Simulation summary

We ran PBEsol on copper indium scandium oxide (Cu<sub>4</sub>In<sub>3</sub>ScO<sub>8</sub>) (P2/m) and found that its mean electron effective mass is 0.51 electron masses. When lithium chromium indium fluoride (LiCr<sub>2</sub>InF<sub>8</sub>) (I422) (-1.2% biaxial strain in the (001) plane) is calculated with PBE, the mean electron effective mass is 0.73 electron masses. We ran PBEsol on barium strontium zirconium oxide (BaSrZr<sub>2</sub>O<sub>6</sub>) (P4/mmm) (+2.4% biaxial strain in the (001) plane) and found that its mean electron effective mass is 0.50 electron masses. When AlTaO4 (Cmc21) is calculated with PBE (remark: doubtful), the mean electron effective mass is 2.09 electron masses.